| Formula | Space group | System | Method | Ionization potential [eV] | experimental value |
|---|---|---|---|---|---|
| CuAl3P2Se2 | P-4m2 | (114) surface, ending in CuAl3P2Se2 over CuAl3P2Se2, from the bulk band edges | r2SCAN | 5.07 | - |
| wurtzite aluminium antimonide | - | (11$\bar{2}$0) slab, AlSb-terminated, with AlSb beneath, from the bulk band edges | r2SCAN+rVV10 | 4.90 | AlSb (F-43m): ionisation energy 5.2 eV |
| Al$_{2}$Cs$_{2}$As$_{2}$O$_{7}$ | #44 | (110) slab, terminated by a half-occupied layer of CsO$_{2}$, with As beneath, from the bulk band edges | r2SCAN | 5.69 | - |
| C$_{8}$HN$_{4}$O$_{2}$Rb | #14 | (101) slab, terminated by OH (out of C$_{3}$OH), with CN (out of CN$_{2}$), a half-occupied layer of Rb$_{2}$C$_{8}$O$_{2}$N$_{2}$, N (out of CN$_{2}$), 3 C (out of C$_{3}$OH) and N beneath, from the bulk band edges | r2SCAN+rVV10 | 5.66 | - |
| Ba3Sc(CO3)F7 | Cmcm | (110) surface, ending in Ba over 3 F, from the bulk band edges | r2SCAN | 5.73 | - |
| MnSrF$_{6}$ | #166 | (11$\bar{2}$0) slab, terminated by 2 F, with SrMnF$_{2}$ beneath, from the bulk band edges | r2SCAN+U | 9.63 | - |
| MgSrP$_{3}$O$_{2}$N$_{5}$ | #14 | (001) slab, P-terminated, with 2 N beneath, from the bulk band edges | r2SCAN | 5.69 | - |
| wurtzite-derived Mg2SbN3 | Cmc21 | (110) surface, ending in MgSbN2 over MgN, from the bulk band edges | r2SCAN | 5.70 | - |
| alpha-anhydrous zinc sulfate | - | (100) slab, terminated by a half-occupied layer of Zn, with 3 O beneath, from the bulk band edges | r2SCAN | 7.49 | - |
| Y2MgHfO6 | P21/c | (111) surface, ending in O over 2 O, O and O, from the bulk band edges | r2SCAN | 7.02 | - |
| patronite vanadium tetrasulphide | #15 | (10$\bar{1}$) slab, terminated by S (out of 3 S), with 2 S (out of 3 S) and S beneath, from the bulk band edges | HSE06 | 6.04 | - |
| Mg2SnSiP4 | I-4 | (001) surface, ending in half a plane of P over MgSn, from the bulk band edges | HSE06 | 6.02 | - |
| hexagonal PuH3 | P63/mmc | (10-10) surface, ending in half a plane of H over PuH2, from the bulk band edges | HSE06 | 5.11 | - |
| AgCuS (copper silver sulfide) | #62 | (110) slab, Ag-terminated, with Cu$_{2}$S$_{2}$ beneath, from the bulk band edges | r2SCAN | 5.02 | - |
| AlZnON | #26 | (010) slab, O-terminated, with Al beneath, from the bulk band edges | HSE06 | 6.33 | - |
| BiMnO$_{5}$As | #2 | (001) slab, terminated by a half-occupied layer of O, with Mn beneath, from the bulk band edges | r2SCAN+U | 6.09 | - |